First-principles data

formula  symmetry  case  method  γ_surf [J m-2]  experiment
Ni  Fm-3m  (331) surface, no spin  r2SCAN meta-GGA  2.63  Ni (Fm-3m): mean surface energy = 1.82 J/m²